Simulation summary

hexagonal close-packed titanium, He_i migration, path: the lowest for long-range travel
functional: PBEsol
barrier height for migration: 0.33 eV

diffusion of the pair of substitutional Cu and a vacancy on Ni sites along the coincidence interface of NiAl(110) with Si-terminated 3C-SiC(111), 10:14 lattice match, 10.9° rotation, strains of 1.4% and -0.6% in SiC
functional: RPBE
remark: the same calculation in r2SCAN missed its lab check; an idealized interface; a path might leave an antisite behind
barrier height for diffusive migration along [1-10]: 2.59 eV
lowest-direction migration energy relative to bulk: 0.19 eV
migration barrier in the easiest direction minus the bulk's, plus the segregation energy: -0.22 eV

dititanium nitride (Ti2N) [P4_2/mnm], Fe_i migration
functional: PBEsol on r²SCAN geometries
remark: not checked against measurements
energy barrier for migration parallel to [001]: 0.33 eV
upper bound on the barrier to 3D long-range migration, E_m: 2.38 eV
dissolution energy of Fe at the rate-limiting saddle point (reference: bulk iron): 3.46 eV

diffusion of the pair of substitutional Ti and a vacancy on Al sites along the Σ3 (112)[1-10] symmetric tilt grain boundary in L12 Al3Sc
functional: PBEsol
remark: not checked against measurements
barrier height for diffusive migration along [1-10]: 2.30 eV
barrier height for diffusive migration along [11-1]: 2.15 eV